Simulation summary

Crystal & Symmetry & System & Theory & Remark & Result \\
\hline
Co & - & (111) film, about 8 Å thick, with Ru for the outermost Co & revPBE & - & net magnetic moment 0.61 μB/atom \\
MnP-type PtGe & Pnma & (001) surface, 12.2 Å film & PBE & doubtful & density of states within about 0.2 eV of the Fermi level 0.353 states/eV per atom \\